revPBE gives CuAu-ordered Ga0.5Al0.5As (P-4m2, tetragonal) a calculated bandgap energy of 1.11 eV.